First-principles data

1. gallium zinc oxide (amorphous, 1 Ga per 1 Zn), Zn atom (with a share of the trapped electrons; neighbours O at 1.97, 2.03 and 2.09 Å; nearest metal Ga at 2.43 Å; 1.87 Å from the defect) at an O vacancy with one H 2.8 Å away (charge -1; as H on metal; the missing O was bonded to 2 Ga and 1 Zn; the metals nearest to the vacant site are Ga at 1.5 Å, Zn at 1.9 Å, Ga at 2.1 Å, Zn at 3.3 Å and Ga at 3.4 Å): HSE06 ΔSCF on r²SCAN geometries (remark: not checked against measurements; a learned potential made the glass; metals trap two of the electrons; without the cell's charged background, about 0.2 eV higher per unit of positive charge) ΔEB(Zn 2p) with respect to the pristine-film Zn average -0.15 eV
2. amorphous In-Ga oxide (In:Ga = 1:2), O atom (bonded to 2 Ga; 3.14 Å from the defect) at interstitial H (charge -1; as a hydroxyl; nearest metals Ga at 2.4 Å, In at 2.7 Å, Ga at 2.8 Å, Ga at 3.1 Å and Ga at 3.2 Å): r2SCAN (remark: such values missed their lab check; a learned potential made the glass; metals trap two of the electrons, and in HSE06 such forms are almost never as stable as charge +1; includes a lasting rearrangement of the glass) ¹⁷O C_Q -5.63 MHz, ηQ 0.63
3. rock-salt MgO, v_Mg-N_O associate, charge 0, spin 1/2, about Cs symmetry, nucleus: O with 1 N at 1.42 Å and 3 Mg at 1.99 to 2.29 Å, 1.42 Å from the atom with the most spin: r²SCAN on HSE06 geometries (remark: this charge is never the stable one; in a test radical the isotropic part was over 25% off the all-electron value) isotropic ¹⁷O HFCC -35.1 MHz, A_dip(¹⁷O) (A∥ = A_iso + 2A_dip) -34.8 MHz
4. amorphous In-Ga-Zn-O (In:Ga:Zn = 1:2:1), O atom (bonded to 2 In, 1 Ga and 1 Zn; to 1 In, 1 Ga and 1 Zn without the defect; 3.95 Å from the defect) at an O vacancy (charge +2; the missing O was bonded to 1 In, 1 Ga and 1 Zn; nearest metals Ga at 1.9 Å, Zn at 2.1 Å, In at 3.0 Å, In at 3.1 Å and In at 3.4 Å): HSE06 on r²SCAN geometries (remark: such values missed their lab check; a learned potential made the glass; the structure isn't a minimum in HSE06; includes a lasting rearrangement of the glass) ¹⁷O C_Q 3.63 MHz
5. gaseous SnCl3(OSiH3), name: trichloro(siloxo)tin: binary-encounter-Bethe (BEB) theory on Hartree-Fock orbitals with an ωB97M-V threshold (remark: this method missed its lab check) maximum total ionisation cross section by electron impact 16.6 Å²
6. gallium zinc oxide (amorphous, 2 Ga per 1 Zn), Ga atom (bonded to 5 O at 1.87 to 2.00 Å), no defects, quench #5: HSE06 on r²SCAN geometries (remark: such values missed their lab check; a learned potential made the glass) ⁷¹Ga quadrupolar coupling constant C_Q 18.1 MHz
7. the reaction (MeCp)* + O* → cyclo[C(CH2)CHCHCHCH]* + OH* on Ir(100): harmonic transition-state theory on rev-vdW-DF2 (remark: this method missed its lab check on barriers; the barrier may be too low, as DFT didn't follow the whole path) log₁₀(k1/s⁻¹), forward step, per site with θ = 1 for each adsorbed reactant, T = 200 °C 6.1, log₁₀(k1/s⁻¹), forward step, per site with θ = 1 for each adsorbed reactant, T = 300 °C 7.1, log₁₀(k1/s⁻¹), forward step, per site with θ = 1 for each adsorbed reactant, T = 400 °C 7.9, common logarithm of the rate constant of the back reaction in s⁻¹ per site, at 300 °C and unit coverages 3.7
8. the reaction Zn(C2H5)2* → Zn(C2H5)* + C2H5* on Ru(0001) precovered with 4.9 C2H5 per nm², 1.02 nm² cell: harmonic transition-state theory on optB88-vdW//rev-vdW-DF2 (remark: the same calculation in rev-vdW-DF2 missed its lab check on clean surfaces' barriers; an adsorbed state may be short-lived; the layer has a lower arrangement that the search missed; the search may have missed a lower arrangement of the layer; no saddle, as the path falls straight to the products; may be too fast, as any rise to the separated fragments isn't counted) log10 of the forward rate constant in s⁻¹ at 200 °C 11.7, log10 of the forward rate constant in s⁻¹ at 300 °C 11.8, log10 of the forward rate constant in s⁻¹ at 400 °C 11.9
9. diffusion of the pair of substitutional Mn and a vacancy on Si sites along the (114)[1-10] symmetric tilt grain boundary in C11b MoSi2: RPBE (remark: not checked against measurements) point-defect segregation energy from bulk MoSi2 (negative if exothermic) -3.63 eV
10. Ge4SeS3 (P-1), B_Ge defect, ordered alloy, Wyckoff site 2i with 2 S and 1 Se neighbors at an average distance of 2.47 Å, chemical potentials of the pure elements: HSE06 (remark: a lower state may be missing; not checked against measurements) energy of defect formation with the Fermi level at the gap centre 0.95 eV, ground-state defect charge for EF − EV = Eg/2 1 e, defect formation energy at the valence band maximum (q = +1) 0.13 eV, defect formation energy at the valence band maximum (q = -1) 2.30 eV
11. gas-phase adduct of TaFI4 with HF preceding protonolysis to TaF2I3 and HI, singlet spin state: PBE0-D3(BJ)//ωB97X-D3(BJ) (remark: not checked against measurements) enthalpy minus the summed enthalpies of the isolated reactants, all at 298 K -19.7 kJ/mol
12. reaction Co(tmeda)Cl2* → Co(tmeda)Cl* + Cl* on Co/Si-terminated CoSi(100) precovered with 14.1 Si per nm², 1.56 nm² cell, tmeda: tetramethylethylenediamine: optB88-vdW//rev-vdW-DF2 (remark: the same calculation in rev-vdW-DF2 missed its lab check on clean surfaces' barriers; the surface itself rearranges; an adsorbed state may be short-lived) forward activation barrier from the adsorbed reactant 0.05 eV
13. zinc blende AlN co-doped with 8.33% Mg and 8.33% Ge on the cation sites, relaxed lattice parameters and positions (zero stress), one Al40Mg4Ge4N48 SQS, no configurational averaging: r2SCAN (remark: not checked against measurements) lattice parameter a 4.400 Å
14. unsupported (110) slab of rutile TiO2 (space group P42/mnm) containing 6 cation layers, 2×1 cell, bare, 2 Al_Ti + 1 V_O per 38 Å² cell, dopants in the second cation layer: one-shot HSE06 on r²SCAN+rVV10 orbitals and geometries (remark: not checked against measurements; the k-mesh can miss a band edge) E_vac − E_VBM at the surface closest to the dopants 8.70 eV, ionization energy at the surface far from the dopants 8.18 eV
15. cubic CaF2, H_i defect, charge +1, D2h symmetry, local vibrational mode: the 2nd highest of 3, a bend or wag of H across its bonds to F and F: r2SCAN ω_harm 1634 cm⁻¹, harmonic frequency with the defect's H replaced by D 1162 cm⁻¹
16. SiH2Cl adsorbed on Si-terminated NbSi2(10-12) precovered with 9.1 Cl per nm², supercell area of 1.53 nm²: optB88-vdW//rev-vdW-DF2 (remark: the same calculation in rev-vdW-DF2 missed its lab check on clean surfaces; the surface itself rearranges; the layer rearranges into a higher form than its reference, and a lower one may exist; an adsorbed state may be short-lived; the layer has a lower arrangement that the search missed; the search may have missed a lower arrangement of the layer; may include a further rebuilding of the surface) reaction energy to form it from the gases SiH4, HCl and H2 -0.80 eV, ΔΔE_ads vs. clean surface (positive = weaker binding) 0.80 eV
17. interstitial H near the interface of Al2O3 on cation-terminated In0.5Ga0.5As(001), 0.1 Å into the amorphous Al2O3 from interface 1, the upper cation-terminated (001) face of In0.5Ga0.5As against Al2O3, bonded to 1 O at charge +1, bonded to 1 O at charge -1: TASK (remark: one site in one model; one charge is only metastable; the H stays a proton, with its electrons on the stack's own atoms; the same calculation in HSE06 missed its lab check) ε(+1/0) − E_VBM, In0.5Ga0.5As 1.11 eV, ε(+1/-1) − E_VBM, In0.5Ga0.5As 0.97 eV, ε(0/-1) − E_VBM, In0.5Ga0.5As 0.84 eV
18. 4H-SiC, O_i-C_i associate, net magnetization 0 μB (q = 0), 1 μB (q = -1), metastable geometry for q = 0: HSE06 + one-dimensional multiphonon theory (remark: other routes probably dominate; such values missed their lab check badly, and real capture can be far faster) direct NMP hole capture cross section, 300 K, charge state -1 2.7e-20 cm², direct NMP hole capture cross section, 150 K, charge state -1 3.6e-20 cm², direct NMP hole capture cross section, 450 K, charge state -1 4.2e-20 cm², hole trapping coefficient at 300 K via direct multiphonon emission, trap charge state -1 prior to capture 2.5e-13 cm³/s, Ea of the hole-capture cross-section σp(T) around 300 K (initial charge state q = -1) 0.01 eV
19. the gas-phase protolysis GeH3OCH3 + CH3OH → GeH2(OCH3)2 + H2: PBE0-D3(BJ)//ωB97X-D3(BJ) enthalpy change from reactants to products at 298 K -30.3 kJ/mol
20. AlOs (Pm-3m), self-supporting film (orientation (100), thickness 0.75 nm), 5-atomic-layer slab, Al termination on both surfaces, 300 K, current ∥ [011]: r2SCAN (remark: not checked against measurements) conductance per unit width in the ballistic limit 5.37 G₀/nm, ballistic Landauer conductance per cross-sectional area G/A 0.555 ×10¹⁵ S/m², area-normalized ballistic conductance relative to bulk 0.409, bulk-normalized conductivity (CRTA, same τ as bulk) 0.405
21. the reaction Si2H6* + Cl* → SiH3SiH2* + HCl* on Si-terminated MnP-type RhSi(011) (axes b < a < c) precovered with 8.8 Cl per nm², 1.58 nm² cell: r²SCAN+rVV10//rev-vdW-DF2 (remark: the same calculation in rev-vdW-DF2 missed its lab check on clean surfaces' barriers; an adsorbed state may be short-lived; a lower minimum lies just before the saddle; DFT didn't follow the whole path) reaction barrier referenced to the separately adsorbed reactants 0.66 eV
22. a free-standing (101) film of 6 cation layers cut from anatase (I41/amd) TiO2, 2×1 cell, bare, doped with 1 Ta for Ti and 1 N for O per 39 Å² cell, dopants in the outermost cation layer: one-shot HSE06 on r²SCAN+rVV10 orbitals and geometries (remark: not checked against measurements; one-shot gaps come out too wide in this compound; the k-mesh can miss a band edge) electron affinity (EA) at the face closest to the dopants 4.18 eV, electron affinity (EA) at the face farther from the dopants 4.27 eV, theoretical band gap (counting any surface states) 3.81 eV
23. bare AlN(10-10), C atom (in C3H7O; bonded to 3 H and C; C-C 1.54 Å) of reacted iPrOH (split into C3H7O (on Al) and H (on N)), coverage 1.08 per nm²: r²SCAN ΔSCF on r²SCAN+rVV10 geometries (remark: not checked against measurements; other products may be lower) C 1s XPS binding-energy shift relative to C bonded to 3 H and C in gaseous propan-2-ol, mean over 2 such atoms -1.03 eV, initial-state part of the C 1s shift (relative to C bonded to 3 H and C in gaseous iPrOH, a mean over 2 such atoms) 0.73 eV, final-state (screening) part of the C 1s shift (relative to C bonded to 3 H and C in gaseous iPrOH, a mean over 2 such atoms) -1.76 eV
24. free-standing HfO2 slab (parent phase: polar orthorhombic Pca21, orientation: (111), cation layers: 6), polar along c, added OH⁻/H⁺ ion pairs at 1 per 45 Å² cell, anion on the positive face and cation on the negative: PBEsol on r²SCAN+rVV10 geometries (remark: not checked against measurements) specific surface energy (mean of both faces, relative to the crystal and free H2O at 0 K) 1.00 J/m2, E_rel w.r.t. monoclinic P21/c bulk and H2O(g) at 0 K 293.3 meV per cation, relative energy of the parent bulk polymorph, referenced to bulk monoclinic P21/c 60.0 meV per cation, total-energy change per pair of compensating surface charges, relative to the bare film, with H2O consumed (negative if favored) -2.579 eV